Computed values

Zn₄Pd₃Ir in P4/mmm was studied in r²SCAN, where its calculated band-gap energy equals 0.00 eV.

La₃Ca₃Si₄ in Amm2 was studied in r²SCAN, where its calculated band-gap energy equals 0.00 eV.